Simulation summary

r²SCAN run on vanadium dioxide (VO2) (Pbcn) finished: calculated density = 4.74 g/cc, energy relative to the most stable decomposition products = -8 meV/atom, cohesive energy Ec = 6.08 eV per atom, DOS at the Fermi level = 0.15 per eV per atom; vs experiment: VO2 (P21/c): cohesive energy 5.96 eV per atom (heats of formation); VO2 (monoclinic, P21/c): density 4.65 g/cm³ (X-ray density)
rev-vdW-DF2 run on cesium selenide (Cs2Se) (P4/mmm) finished: net magnetic moment μ = 0.00 μ_B/atom
HSE run on ordered CsSn0.5Ge0.5Cl3 (Fm-3m) finished: net magnetic moment μ = 0.00 μ_B/atom
r²SCAN run on Ti2In (I4/mmm) finished: theoretical bandgap energy = 0.00 eV
HSE run on DyBS3 (P63/m) (remark: 4f levels left out) finished: theoretical bandgap energy = 2.82 eV
r²SCAN+D4 run on (SI2)(POI3) (P1) finished: ΔHf = -0.27 eV per atom
GGA-PBE run on AgLuS2 (I4_1md) finished: net magnetic moment μ = 0.00 μ_B/atom
r²SCAN run on ScTiFe4Si4 (Pmc21) finished: V/N = 12.7 Å³ per atom